Computed values

Formula  Space group  Case  Method  Work function [eV]
Zr4TiC5  C2/m  (100) slab, 19.0 Å thick  PW91  2.96